| Compound | Space group | Theory | Bulk modulus B_0 [GPa] |
|---|---|---|---|
| Sc2ZrNi4Si4 | Immm | PBEsol | 164 |
| Fe4As4SbP3 | Cm, #8 | PET-OMat-S (machine-learned potential) | 144 |
| ordered Hg0.8Zn0.2S | I-4m2, #119 | PBEsol | 64 |
| InCrO2 (indium chromium oxide) | R-3m, #166 | PBEsol | 135 |